Calculations on the recoil ejection of Si from the surface of amorphous SiO2 with 1.4 free OH per nm² (kick along the outward normal to the Si atom, which has 4 Si-O bonds to the surface and lies 1.27 Å below the highest atom, 1.45 nm² cell at 0 K, one trajectory after a recoil of 23.43 eV) with r2SCAN molecular dynamics (remark: a learned potential made the glass) yield a kinetic energy of the Si along the normal (at 4.35 fs) of 20.35 eV, a kinetic energy of the Si along the normal (at 9.1 fs) of 17.24 eV, a kinetic energy of the Si along the normal (at 13.36 fs) of 14.35 eV, a kinetic energy of the Si along the normal (at 19.13 fs) of 10.66 eV, a kinetic energy of the Si along the normal (at 25.94 fs) of 7.09 eV and a kinetic energy of the Si along the normal (at 32.88 fs) of 4.60 eV.
Calculations on the recoil ejection of Si from the surface of bare Si0.5Ge0.5(100), with buckled dimers (p(2×2)) (kick along the outward normal to the Si atom, which has 3 Si-Ge and 1 Si-Si bonds to the surface and lies 1.55 Å below the highest atom, 1.22 nm² cell at 0 K, one trajectory after a recoil of 9.686 eV) with r2SCAN molecular dynamics yield a kinetic energy of the Si along the normal (at 61.34 fs) of 2.12 eV, a kinetic energy of the Si along the normal (at 75.01 fs) of 1.43 eV, a kinetic energy of the Si along the normal (at 94.04 fs) of 0.90 eV and a kinetic energy of the Si along the normal (at 116.33 fs) of 0.61 eV.